Task: estimate the DFT (LDA) result for GaAlN2 in Pmc21.
Answer: mean electron effective mass 0.26 m_e

Q: What does DFT-r2SCAN give for zinc-blende CdTe in F-43m (+1.5% uniaxial strain along [001])?
A: The mean electron effective mass is 0.09 m_e.
Experimentally, unstrained CdTe (zincblende, F-43m) has an electron mass of 0.1 m_e.